We ran r2SCAN meta-GGA on substitutional Mn on the Cu site in L12-ordered Au<sub>3</sub>Cu (x_Mn = 12.5%) and found that its average DOS within approximately ±0.4 eV of the Fermi level is 0.300 states/eV per atom, its spin polarisation in the vicinity of the Fermi level is -4.58 %, its total spin moment m<sub>s</sub> of the cell is 4.808 μ_B and its highest spin moment of any atom is 4.460 μ_B.
When the LiNbO3-type MgTiO<sub>3</sub> (11-20) surface (t<sub>film</sub> = 10.1 Å) is calculated with DFT-LDA (remark: doubtful: it includes the strain energy of another functional's geometry), the surface formation energy is 1.63 J/m².
When In substituting for V in ScVO4 in C2/c (1 in 4) is calculated with r2SCAN meta-GGA, the total spin moment m<sub>s</sub> of the cell is 2 μ_B and the highest spin moment of any atom is 0.647 μ_B.
When a nanosheet of monoclinic zirconium niobium telluride ZrNbTe<sub>4</sub> in C2/m (2 layers thick) is calculated with HSE06+D3(BJ), the calculated band gap is 0.00 eV.
When TaNi2Te2 in Pnma is calculated with DFT-LDA, the average DOS within approximately ±0.4 eV of the Fermi level is 0.516 states/eV per atom.
We ran HSE12s on the hexagonal potassium copper telluride KCuTe (11-20) surface in P6<sub>3</sub>/mmc (t<sub>film</sub> = 4.4 Å) and found that its ionization potential (IP) is 4.69 eV.
We ran PET-OMat-S (machine-learned potential) on Ta4Nb3 in C2/m and found that its V/N is 18.3 Å³ per atom.
We ran HSE06+D3 on a nanosheet of rhombohedral niobium molybdenum oxide Nb<sub>2</sub>Mo<sub>2</sub>O<sub>11</sub> in R-3m (2 layers thick) and found that its calculated smallest valence-to-conduction band gap at the same k-point is 3.668 eV.
When a neutral C-on-N antisite in TiNb3C2N2 in I4/mmm (32-atom cell) is calculated with r2SCAN meta-GGA, the average DOS within approximately ±0.4 eV of the Fermi level is 0.383 states/eV per atom.
We ran HSE06 hybrid DFT on a slab model of the (110) surface of intermetallic Hf<sub>2</sub>Au<sub>3</sub> (about 7 Å thick, with mercury in place of the outermost gold) and found that its calculated band gap is 0.00 eV.
We ran PET-OMat-S (machine-learned potential) on orthorhombic InAlBP<sub>3</sub> in Pmn2<sub>1</sub> (remark: without LO-TO splitting) and found that its highest-frequency Γ mode without LO–TO splitting is 670 cm^-1.
We ran MACE-MPA-0+D3(BJ) (machine-learned potential) on a neutral O monovacancy (site 2 of 2) in rhombohedral yttrium lutetium scandium oxide YLuSc<sub>2</sub>O<sub>6</sub> in R3 (40-atom cell, chemical potentials of the pure elements) and found that its E<sub>f</sub> is 6.57 eV.
When the (100) surface of Co4Ni8Cu in C2/m (11.6 Å film) is calculated with r2SCAN meta-GGA, the total magnetic moment per atom is 1.05 μB per atom.
We ran HISS on the tetragonal intermetallic Sc<sub>5</sub>PtNi<sub>4</sub> (110) surface in P4/mmm (t<sub>film</sub> = 8.9 Å) and found that its calculated band gap is 0.00 eV.
We ran r2SCAN meta-GGA on orthorhombic Cu<sub>2</sub>FeGeSe<sub>4</sub> in Fmm2 and found that its average DOS within approximately ±0.4 eV of the Fermi level is 0.116 states/eV per atom and its highest spin moment of any atom is 3.354 μ_B.
When the hexagonal intermetallic WNi<sub>3</sub> (0001) surface in P6<sub>3</sub>/mmc (t<sub>film</sub> = 4.2 Å) is calculated with DFT (PBEsol), the WF is 5.16 eV.